First-principles data

Calculations on the elementary step cyclo[C(C(CH)(CH2))CCHC(CH2)CHCH]* + O* -> cyclo[C(C(C)(CH2))CCHC(CH2)CHCH]* + OH* on the Ru(10-15) surface with r²SCAN+rVV10//rev-vdW-DF2 (remark: not checked against measurements) yield a surface reaction energy ΔE, each adsorbate in its own cell of 0.23 eV.
Calculations on CH3C(CH2)CH3* → CH3C(CH2)CH2* + H* on Mo(110) with RPBE//rev-vdW-DF2 (remark: not checked against measurements) yield a surface reaction energy ΔE, each adsorbate in its own cell of -0.74 eV.
Calculations on the reaction Mo(C6H6)(C6H6·H)* + H2 → MoH(C6H6)* + C6H6·H2 on amorphous SiO2 with 4.1 OH per nm², carrying the product of O-H* + Mo(C6H6)2 → O-Mo(C6H6)(C6H6·H)* (in-plane cell area 1.45 nm²) with r²SCAN+rVV10 (remark: not checked against measurements; one patch of a glass that a learned potential made; the precursor's own reaction is doubtful; the slab has a lower form) yield a reaction energy with the products still adsorbed, referenced to the separated reactants of 0.19 eV, a ΔE, separated reactants → separated products of 1.67 eV and a ΔE_des (gaseous product) of 1.48 eV.